When Co7Ga6Ge2 (space group R-3m) is calculated with r2SCAN meta-GGA, the shear modulus of elasticity is 80 GPa and the modulus of elasticity in tension is 207 GPa.
When TiWNi2B2 (space group Pmn2_1) is calculated with r2SCAN meta-GGA, the shear modulus of elasticity is 183 GPa and the modulus of elasticity in tension is 453 GPa.
When Eu2NiBeSi2 (space group P-6m2) is calculated with r2SCAN meta-GGA, the shear modulus of elasticity is 43.9 GPa and the modulus of elasticity in tension is 110 GPa.
When KBaRe2O6 (space group Fm-3m) is calculated with r2SCAN meta-GGA, the shear modulus of elasticity is 106 GPa and the modulus of elasticity in tension is 271 GPa.
When NbFeP (space group Pnma) is calculated with r2SCAN meta-GGA, the shear modulus of elasticity is 150 GPa and the modulus of elasticity in tension is 379 GPa.
When RhPtSi (space group Pnma) is calculated with r2SCAN meta-GGA, the shear modulus of elasticity is 50.7 GPa and the modulus of elasticity in tension is 141 GPa.
We ran DFT (PBE) on TmMg3 (space group P6_3/mmc) and found that its shear modulus of elasticity is 12 GPa and its modulus of elasticity in tension is 33 GPa.
We ran r2SCAN meta-GGA on NbN2 (space group I4/mcm) and found that its shear modulus of elasticity is 200 GPa and its modulus of elasticity in tension is 502 GPa.
When Th3P4 (space group I-43d) is calculated with r2SCAN meta-GGA, the shear modulus of elasticity is 60 GPa and the modulus of elasticity in tension is 153 GPa.
When Nd2TeS2 (space group P-3m1) is calculated with r2SCAN meta-GGA, the shear modulus of elasticity is 24 GPa and the modulus of elasticity in tension is 65 GPa.
We ran r²SCAN+rVV10 on HoSBr (space group Pmmn) and found that its shear modulus of elasticity is 19 GPa and its modulus of elasticity in tension is 45 GPa.
We ran r2SCAN meta-GGA on BC6 (space group R-3m) and found that its shear modulus of elasticity is 351 GPa and its modulus of elasticity in tension is 811 GPa.
When LaCoSi (space group I4_1md) is calculated with r2SCAN meta-GGA, the shear modulus of elasticity is 38 GPa and the modulus of elasticity in tension is 94 GPa.
When L12 ScPt3 is calculated with DFT (PBE), the shear modulus of elasticity is 91.3 GPa and the modulus of elasticity in tension is 238 GPa.
We ran r²SCAN+rVV10 on KNaTiO3 (space group C2/c) and found that its shear modulus of elasticity is 32 GPa and its modulus of elasticity in tension is 84 GPa.
We ran r2SCAN meta-GGA on ScPtGe (space group Pnma) and found that its shear modulus of elasticity is 53 GPa and its modulus of elasticity in tension is 142 GPa.
When Tl2ZnBr4 (space group Fd-3m) is calculated with r²SCAN+rVV10, the shear modulus of elasticity is 6.3 GPa and the modulus of elasticity in tension is 17.3 GPa.
We ran r2SCAN meta-GGA on CrNiGe (space group Pnma) and found that its shear modulus of elasticity is 56 GPa and its modulus of elasticity in tension is 148 GPa.
When MgBe2N2 (space group P-3m1) is calculated with DFT (PBE), the shear modulus of elasticity is 164.5 GPa and the modulus of elasticity in tension is 380 GPa.
When MS2-LiB (space group P6_3/mmc) is calculated with DFT (PBE), the shear modulus of elasticity is 33 GPa and the modulus of elasticity in tension is 75 GPa.
We ran r2SCAN meta-GGA on AgCuS (space group Pnma) and found that its shear modulus of elasticity is 18 GPa and its modulus of elasticity in tension is 48 GPa.
When NaAgF4 (space group I4/mcm) is calculated with r²SCAN+rVV10, the shear modulus of elasticity is 25 GPa and the modulus of elasticity in tension is 64 GPa.
When YBe2Si2 (space group I4/mmm) (no spin) is calculated with r2SCAN meta-GGA, the shear modulus of elasticity is 22 GPa and the modulus of elasticity in tension is 60 GPa.
When La2SbO2 (space group I4/mmm) is calculated with r2SCAN meta-GGA, the shear modulus of elasticity is 32 GPa and the modulus of elasticity in tension is 82 GPa.